DFT results

At the G₀W₀@r²SCAN + r²SCAN+rVV10 relaxation energies level, B-site Pt in h-boron nitride (remark: spin-orbit coupling matters here, and is left out; less sure for a partly filled d or f shell; an unsure finite-size correction; the host's gap may be too narrow; not converged with the cell's size; not checked against measurements) shows a triple acceptor level (-2/-3) above Ev of 5.50 eV.

According to r²SCAN+rVV10, a wurtzite-type GaN(0001) capacitor with N-terminated HfN(111) electrodes at zero bias (8 cation monolayers, single-domain state, abrupt contacts to rs-HfN strained onto the film) (remark: not checked against measurements; an electrode reconstructed; sensitive to the k-mesh; a band edge is near the Fermi level in r2SCAN+rVV10, so carriers may spill into the film) has an electric displacement field (D) at the film midplane of 135.9 μC/cm².

According to r²SCAN on r²SCAN+rVV10 geometries, a surface Ru atom (bonded to 9 Ru, and to N of the adsorbate; 1.1 Å below the adsorbate-free surface's top heavy atom) beside intact adsorbed NMe3 on O-precovered Ru(0001) (0.25 ML, hcp sites, 2×2) (coverage = 0.99/nm2) has a Bader charge on Ru in the ground state of 0.11 e and a final-state Bader charge of Ru, including the core-hole charge of -0.17 e.

According to r2SCAN meta-GGA, V_O with added N near the a-Al2O3/a-InGa3Zn2O8 interface (within non-crystalline InGa3Zn2O8, 2.6 Å from interface no. 1) (remark: one site in one model; one charge is only metastable; the glass itself may hold the carrier; includes a wider rearrangement of the stack; the same calculation in HSE06 missed its lab check) has a +2/+1 trap level above the valence band edge of amorphous InGa3Zn2O8 of -0.53 eV.

According to r2SCAN meta-GGA, chlorine trapped by the carbon vacancy in tantalum carbide (TaC) (Fm-3m) (Cl coordination: 6 Ta + 12 C) (remark: not checked against measurements; the small cell strains the interstitial, raising its energy) has a binding energy Eb between the vacancy and the Cl interstitial (zero-point vibrations omitted, positive if binding is favourable) of 5.51 eV and a binding energy Eb between the vacancy and the Cl interstitial (zero-point vibrations included, positive if binding is favourable) of 5.51 eV.

According to ωB97X-D3(BJ), the pre-reaction complex of the gas-phase protolysis ZrF4 + CH3OH → Zr(CH3O)F3 + HF (multiplicity = 1) has a Zr–F separation for the bond that undergoes scission in the reaction of 1.93 Å, a Mayer bond order (MBO) of the Zr–F bond cleaved during the reaction of 0.84, a H–O separation for the bond that undergoes scission in the reaction of 0.97 Å, a Mayer bond order (MBO) of the H–O bond cleaved during the reaction of 0.95, a Zr–O separation for the bond created by the reaction of 2.34 Å and a zirconium-oxygen bond order from Mayer analysis for the bond that the reaction forms of 0.26.

According to transition-state theory on r²SCAN+rVV10, the reaction P-O + NH3 → P-NH2 + H-O of one molecule with one P-O bond in borophosphosilicate glass with three B and two P to 14 Si (modelled as Si28B6P4O75) (at one 1.56 Å bond picked for a low transition state, with the attacked P bonded to 4 O, and the leaving O to 1 B and 1 P at an angle of 110° to the bond) (remark: not checked against measurements; the glass is a bond-switching model; other bonds change too; may be several orders of magnitude too high; the highest of 2 saddles; no tunnelling or back reaction) has a log10 rate coefficient (s⁻¹, molecule already at the bond, 25 °C) of -5.4.

At the r²SCAN+rVV10 level, atomic S adsorbed on hydroxylated α-Al2O3(0001), with 15.3 bridging OH per nm² (adsorbate loading of 0.73 per nm²) shows a shortest S(adsorbate)-O(surface) bond length of 1.79 Å and a smallest H-acceptor separation among surface-donated O-H···S hydrogen bonds of 2.32 Å.

At the HSE06 (relaxed in HSE06) level, interstitial H in amorphous Ga-Zn oxide (Ga:Zn = 1:2) (156-atom sample no. 2, Fermi level at the conduction band minimum, against ½H2) (remark: a learned potential made the glass; not checked against measurements; includes a lasting rearrangement of the glass) shows a ΔEf of OH adjacent to two trapped electrons at its lowest-energy site (q = -1) of 0.21 eV.

According to HSE06 hybrid DFT, W-site Hf in free-standing 2H-WS2 single layer (remark: depends on the cell's size; such values missed their lab check) has a donor level (+1/0) above Ev of -0.09 eV, a donor level (+1/0) below Ec of 2.45 eV and a (+1/0) transition level referenced to vacuum of -6.20 eV.

According to r2SCAN meta-GGA, the interfacial boron interstitial in coincidence-matched Al3Sc(111)/Ti(0001) (1 solute per 0.87 nm², 1:4 surface unit cell match, twist angle 0°, Ti strain -1.6% and -1.6%) (remark: this method missed its lab check; an idealized interface, with no sites tried inside the Ti; a lower, rearranged form isn't counted; the conductor would break within itself first) has a ΔW_sep per solute atom (Rice-Wang), solute on the Ti fracture surface, negative for embrittlement of -0.61 eV and a change in the Griffith work of interfacial separation due to the solute (solute on the Ti fracture surface) of -0.11 J m⁻².

According to HSE06 hybrid DFT, an O vacancy holding two H in amorphous In-Zn oxide (In:Zn = 1:3) (mean over sites) (remark: a learned potential made the glass; not checked against measurements; in r2SCAN it would probably ionise first at some sites; a larger cell would probably lower r2SCAN's barrier at some sites) has a lowest single-step Ea (2 M–H → M–H + O–H, q = 0) of 1.29 eV.